We ran RS-DDH on BaPbGa$_{2}$Al$_{2}$Se$_{8}$ [P422] and found that its calculated band gap is 2.94 eV.
We ran r²SCAN+rVV10 on TiZr3S5Se3 [P3m1] and found that its volume is 23.3 Å³ per atom.